Simulation summary

Cd8Se3STe4 in P3m1, #156
functional: PBEsol+D3
remark: doubtful: it includes the strain energy of another functional's geometry
ΔE_mix vs. P3m1 Cd2SeTe and P3m1 Cd2STe: -0.557 meV per atom